Simulation summary

r2SCAN on r2SCAN+rVV10 geometries gives a free-standing (112) slab of tetragonal (P42/nmc) Hf0.5Zr0.5O2 with 8 cation layers (indexed on a 3.6 × 3.6 × 5.2 Å cell, Hf and Zr in alternate planes, with 3 H2O taken up on each face per 37 Å² cell) (remark: the same calculation in r2SCAN+rVV10 missed its lab check; it may have no barrier to the lower form; only metastable) a surface energy (mean of both faces, relative to the crystal and free H2O at 0 K) of -0.3 J/m².
r2SCAN on r2SCAN+rVV10 geometries predicts that a freestanding HfO2 membrane with (111) faces and 5 cation layers, derived from the monoclinic P21/c polymorph (with 1 × (O replaced by 2 Cl) on each face per 49 Å² cell) (remark: not checked against measurements) has a surface energy (mean of both faces, relative to the crystal and free HCl and H2O at 0 K) of 1.0 J/m², an energy relative to the bulk monoclinic (P21/c) phase and free HCl and H2O at 0 K of 299.7 meV per cation, an energy change from the bare film (per O replaced by 2 Cl, taking up HCl and giving off H2O, negative if favorable) of -1.513 eV and a magnitude of the difference between its faces' vacuum levels of 0.00 eV.
r2SCAN on r2SCAN+rVV10 geometries gives a vacuum-separated ZrO2 (011) slab containing 8 cation planes and constructed from the nonpolar orthorhombic structure (space group Pbcn) (indexed on a 5.0 × 5.6 × 5.2 Å cell, with 2 H2O taken up on each face per 38 Å² cell) (remark: the same calculation in r2SCAN+rVV10 missed its lab check; the Pbcn crystal isn't quite a minimum; it may have no barrier to the lower form; only metastable) a surface energy (mean of both faces, relative to the crystal and free H2O at 0 K) of 0.3 J/m².